Simulation summary

[RPBE//rev-vdW-DF2] reaction Ru(MeCp)2* + H* → Ru(MeCp)* + MeCpH* on Ru(0001), MeCpH: 1-methylcyclopentadiene (remark: this method puts whole depositions too far uphill): ΔrE for separately adsorbed species = -1.04 eV
[RPBE//rev-vdW-DF2] decomposition of the SiO adsorbate to O and Si adatoms on molybdenum (321) (remark: not checked against measurements): ΔrE for separately adsorbed species = -0.41 eV